At the r2SCAN meta-GGA level, tetragonal Ba₂Au₄Sn₃Sb in P-4m2 shows a NN Au–Sn separation of 2.74 Å, a NN Au–Sb separation of 2.84 Å and a NN Ba–Au separation of 3.64 Å. At the r2SCAN+rVV10 level, monoclinic (H₃O)SbBr₆·2H₂O in P2₁/c shows a NN O–H separation of 0.97 Å, a NN H–Br separation of 2.39 Å and a NN Sb–Br separation of 2.57 Å. According to r2SCAN meta-GGA, Tl2PbMgO6 in R3 has a NN Mg–O separation of 2.09 Å, a NN Pb–O separation of 2.15 Å and a NN Tl–O separation of 2.19 Å. At the r2SCAN meta-GGA level, monoclinic CrAu₈Zn₂ in C2/m shows a NN Au–Zn separation of 2.69 Å and a NN Cr–Au separation of 2.79 Å. At the r2SCAN meta-GGA level, monoclinic Na₂BeSiO₄ in P2₁/c shows a NN Be–O separation of 1.60 Å, a NN Si–O separation of 1.61 Å and a NN Na–O separation of 2.30 Å. According to r2SCAN+rVV10, triclinic C₈H₁₁ClN₄S in P-1 has a NN C–H separation of 1.08 Å, a NN C–N separation of 1.31 Å, a NN C–Cl separation of 1.75 Å and a NN C–S separation of 1.75 Å. At the r2SCAN meta-GGA level, cubic HfZrFeCo in F-43m shows a NN Hf–Co separation of 2.75 Å and a NN Zr–Fe separation of 2.75 Å. At the r2SCAN meta-GGA level, orthorhombic Rh₄ZnAl₃ in Pmmm shows a NN Rh–Al separation of 2.54 Å and a NN Rh–Zn separation of 2.58 Å.